DFT results

We ran r2SCAN meta-GGA on interstitial C near the interface of nitrided SiO2 on 4H-SiC(11-20) (0.9 Å into the 4H-SiC from interface 2, bonded to 1 C + 2 Si at charge +2, bonded to 4 Si at charge -2) (remark: one site in one model; one charge is only metastable; the defect moves or rebonds away from this site; its depth differs with its charge; the same calculation in HSE06 missed its lab check) and found that its +2/+1 trap level above the valence band edge of 4H-SiC is -0.54 eV.